Calculated properties

1. Mg6SnO8 [Fm-3m]: r2SCAN+rVV10 formation energy per atom -2.75 eV per atom
2. InSnSb [F-43m]: MS2 formation energy per atom 0.16 eV per atom
3. W2IrPt [P4/mmm]: RPA@r2SCAN formation energy per atom -0.25 eV per atom
4. ordered AlAs0.2Sb0.8 [Imm2]: vdW-DF (remark: doubtful: it includes the strain energy of another functional's geometry) formation energy per atom -0.34 eV per atom
5. Sr3BeN2O [P4/mmm]: HSE06 formation energy per atom -1.36 eV per atom
6. Ti3RuAg4 [P4/mmm]: r2SCAN formation energy per atom -0.11 eV per atom
7. LaAlTa2O8 [Cmmm]: HSE06 formation energy per atom -3.02 eV per atom
8. Ti2MoNbC4 [P4mm]: PBEsol formation energy per atom -0.64 eV per atom
9. HfCuNiAl [P6_3mc]: MACE-MPA-0 (machine-learned potential) formation energy per atom -0.50 eV per atom
10. CaBiSe3 [C2/m]: LDA formation energy per atom -0.89 eV per atom
11. Ta3CN2 [Amm2]: optB88-vdW (remark: doubtful: it includes the strain energy of another functional's geometry) formation energy per atom -1.03 eV per atom
12. CsTl2I3 [P-3m1]: TM formation energy per atom -1.07 eV per atom
13. CaAgGaTe3 [Cm]: LDA formation energy per atom -0.57 eV per atom
14. CdZn2O3 [P3m1]: TM formation energy per atom -1.24 eV per atom
15. MnAsS4 [C2/m]: HSE06 (remark: doubtful: it includes the strain energy of another functional's geometry) formation energy per atom -0.24 eV per atom
16. TiPdSi [P-62m]: r2SCAN+rVV10 formation energy per atom -0.85 eV per atom
17. CaAgPtGe2 [I-4m2]: PBEsol formation energy per atom -0.53 eV per atom
18. Ag3TeO4F [P-43m]: r2SCAN (remark: doubtful) formation energy per atom -0.66 eV per atom
19. Zr2Zn2GaAl [P-6m2]: PET-OMAD-S (machine-learned potential) formation energy per atom -0.49 eV per atom
20. SrAl2Sb2 [R-3m]: OFR2 (remark: doubtful: it includes the strain energy of another functional's geometry) formation energy per atom -0.52 eV per atom
21. Na2GaF5 [P4/mmm]: HSE06 formation energy per atom -2.75 eV per atom
22. SrPt2GaAl [I-4m2]: MACE-MPA-0 (machine-learned potential) formation energy per atom -0.92 eV per atom
23. W2V3C5 [P-6m2]: PBEsol formation energy per atom -0.19 eV per atom
24. Cd3Al3Sb3SO2 [Cm]: r2SCAN formation energy per atom -0.75 eV per atom